Calculations on magnesium and zirconium co-doped GaN, hexagonal BN-like polymorph with planarity enforced, 8.33% and 8.33% of cation sites respectively (ε_xx = ε_yy = -2% referred to the wurtzite phase's (0001) plane, one SQS realization, Ga40Mg4Zr4N48) with r2SCAN+rVV10 yield an effective coordination number of Ga of 3.1, an average bond length of Ga of 1.828 Å, an effective coordination number of Mg of 3.4, an average bond length of Mg of 1.958 Å, an effective coordination number of Zr of 3.8 and an average bond length of Zr of 2.008 Å.
Calculations on rock salt GaN with Be on 12.5% of the cation sites and Si on 12.5% of the cation sites (stress-free, one quasi-random Ga36Be6Si6N48 cell) with r2SCAN+rVV10 yield an effective coordination number of Ga of 5.7, an average bond length of Ga of 2.081 Å, an effective coordination number of Si of 5.7, an average bond length of Si of 1.922 Å, an effective coordination number of Be of 3.0 and an average bond length of Be of 1.722 Å.
With r2SCAN+rVV10, we obtain for Li+Si co-substituted GaN in the zinc blende structure (cation site fractions: Li 12.5%, Si 25%) (fully relaxed Ga30Si12Li6N48 supercell, one special quasi-random structure) an effective coordination number of Ga of 3.8, an average bond length of Ga of 1.930 Å, an effective coordination number of Li of 3.8, an average bond length of Li of 1.979 Å, an effective coordination number of Si of 3.9 and an average bond length of Si of 1.764 Å.
Calculations on magnesium and titanium co-doped GaN, hexagonal BN-like polymorph with planarity enforced, 8.33% and 8.33% of cation sites respectively (ε_xx = ε_yy = -2% referred to the wurtzite phase's (0001) plane, one SQS realization, Ga40Mg4Ti4N48) with r2SCAN+rVV10 yield an effective coordination number of Ga of 3.1, an average bond length of Ga of 1.822 Å, an effective coordination number of Mg of 3.4, an average bond length of Mg of 1.932 Å, an effective coordination number of Ti of 3.5 and an average bond length of Ti of 1.861 Å.
With r2SCAN+rVV10, we obtain for magnesium and zirconium co-doped GaN, hexagonal BN-like polymorph with planarity enforced, 16.7% and 16.7% of cation sites respectively (ε_xx = ε_yy = 0% referred to the wurtzite phase's (0001) plane, one SQS realization, Ga32Mg8Zr8N48) an effective coordination number of Ga of 3.2, an average bond length of Ga of 1.873 Å, an effective coordination number of Mg of 3.5, an average bond length of Mg of 1.996 Å, an effective coordination number of Zr of 4.0 and an average bond length of Zr of 2.047 Å.
With r2SCAN+rVV10, we obtain for B1-phase GaN with Sr occupying 4.17% and Ge occupying 4.17% of cation sites (fully relaxed Ga44Sr2Ge2N48 supercell, one special quasi-random structure) an effective coordination number of Ga of 5.8, an average bond length of Ga of 2.110 Å, an effective coordination number of Ge of 6.0, an average bond length of Ge of 2.049 Å, an effective coordination number of Sr of 6.0 and an average bond length of Sr of 2.373 Å.